Simulation summary

Task: estimate the HSE06 + Boltzmann transport with a constant mean free path result for Y2Ni2In (space group Cmmm) (r2SCAN structure, axes c < a < b) (remark: not checked against measurements).
Answer: transverse orbital magnetoresistance Δρ/ρ (averaged over three axes, with field times mean free path at 100 T nm) 2.1 %, transverse orbital magnetoresistance Δρ/ρ (averaged over three axes, with field times mean free path at 1000 T nm) 53 %, longitudinal orbital magnetoresistance Δρ/ρ (averaged over three axes, with field times mean free path at 100 T nm) 0.72 % and longitudinal orbital magnetoresistance Δρ/ρ (averaged over three axes, with field times mean free path at 1000 T nm) 16 %

Task: estimate the RPBE//r2SCAN+rVV10 result for the etch step (*O)2SiF2 + CHF3(g) → (*O)SiF3 + *OCHF2 (CHF3 breaking the Si-O back bond; once the site has reacted with 1 HF) on α-cristobalite SiO2(101) with 4.9 single silanols per nm² (1.63 nm² cell) (remark: r2SCAN+rVV10 missed its lab check on barriers).
Answer: activation barrier (from the adsorbed state) 2.62 eV, transition-state energy (relative to the separated reactants) 2.80 eV, reverse barrier 1.99 eV and overall barrier (largest rise from any state to a later one) 2.80 eV